r²SCAN predicts that BaPr2MnS5 (space group I4/mcm) has an electron density of states mass of 0.56 m_e, an effective density of conduction states at 300 K of 1.1e+19 per cm³, a distance to the next conduction band of its spin of 0.39 eV, a hole mass of 2.6 m_e, a hole density of states mass of 6.3 m_e and an effective density of valence states at 300 K of 3.9e+20 per cm³.